First-principles data

Task: estimate the DFT-r2SCAN result for Ag10P2S8ICl3 in Cm.
Answer: energy of mixing from Ag5PS4I2 and Ag5PS4Cl2 in the Amm2 structure -1.361 meV/atom